* interstitial N2 in amorphous Ga-Zn-O (Ga:Zn = 1:2): DD-PBE0 (remark: a learned potential made the glass; not checked against measurements; a lower hop is often missed; one hop doesn't show how mobile it is) SD of the minimum one-step N2 hopping barrier across sites bordering voids (charge state 0) 0.46 eV